Computed values

orthorhombic NiPd2O4 (space group No. 65) by GGA-PBEsol (remark: doubtful: the cell and its end members may not have kept one structure) → mixing enthalpy with respect to Cmmm Ni3O4 and Cmmm Pd3O4 -37.59 meV per atom
orthorhombic Ni2PdO4 (space group No. 65) by GGA-PBEsol (remark: not the ground state; doubtful: the cell and its end members may not have kept one structure) → mixing enthalpy with respect to Cmmm Ni3O4 and Cmmm Pd3O4 75.14 meV per atom